{"formula": "Mo substituting for Si at the Σ11 (113)[1-10] symmetric tilt grain boundary in fluorite CoSi2", "case": "one solute atom per 0.94 nm²", "xc": "RPBE", "remark": "not checked against measurements; the fracture surfaces are metastable", "free-surface minus interface segregation energy per solute atom (Rice-Wang, negative = embrittling), with the most stable site on either fracture surface [eV]": -0.53}
{"formula": "amorphous Ga-Zn oxide (Ga:Zn = 1:2)", "case": "O atom (neighbours Ga at 1.87 Å (which has 4 O), Zn at 1.95 Å (4 O), Zn at 2.01 Å (4 O), Zn at 2.05 Å (4 O)), defect-free, quenched sample 1", "xc": "r2SCAN meta-GGA", "remark": "not checked against measurements; a learned potential made the glass", "O 1s binding energy shift in the initial-state approximation, relative to the O mean in the pristine film [eV]": 0.46}
{"formula": "Si₃N₄ on polar-face Al₀.₂₅Ga₀.₇₅N", "case": "N atom (bonded to 1 H at 1.02 Å and 3 Si at 1.79 to 1.90 Å; 3.5 Å from the defect's centre; 3.2 Å into the amorphous Si3N4 from the interface at the metal face (0001) of Al0.25Ga0.75N) at an N vacancy (charge -1; 3.4 Å into the amorphous Si3N4 from the interface at the metal face (0001) of Al0.25Ga0.75N) in a stack", "xc": "HSE06 ΔSCF", "remark": "atoms' shifts narrowly missed their lab check; one small model of the interface; includes this model's interface dipole", "N 1s XPS chemical shift relative to the average binding energy inside defect-free Al₀.₂₅Ga₀.₇₅N [eV]": 1.96}
{"formula": "bare Mo(110) surface", "case": "adsorbed product of the step OH* → O* + H* (earlier: OH is adsorbed alone), surface coverage 0.89 nm⁻²", "xc": "r²SCAN on r²SCAN+rVV10 geometries", "remark": "the product may have lower forms", "work function after adsorption [eV]": 4.64}